First-principles data

| formula | space group | system | method | remark | result |
|---|---|---|---|---|---|
| TiCo3 | - | (0001) film, about 8 Å thick | BEEF-vdW | doubtful | work function 4.96 eV |
| CsPb2F5 | I4/mmm | - | DFT (PBEsol) | - | elastic constant C44 -1.79 GPa |